Calculated properties

According to a mean-field microkinetic model on r2SCAN+rVV10//rev-vdW-DF2 (worse than guessing on published processes), thermal ALD of PtSi on Si-terminated PtSi(011) (axes b < a < c) from Pt(CH3)2(cod), then SiH2Cl2 (doses: 10 Pa for 2 s then 100 Pa for 10 s, with 5 s purges, cod: 1,5-cyclooctadiene) (remark: this model missed its lab check; growth from the precursor alone may be false; the model has no sink for the precursor's carbon, so any that stays limits growth; some by-products' volatility is assumed; saturation is unsure, as dense layers rebuild the surface; no growth of PtSi, with solid SiC favoured; that may be false, as this functional puts deposition too far uphill; not yet steady) has a net GPC (Pt, 100 °C) of 0.00 atoms/nm² and a net GPC (Si, 100 °C) of 0.00 atoms/nm².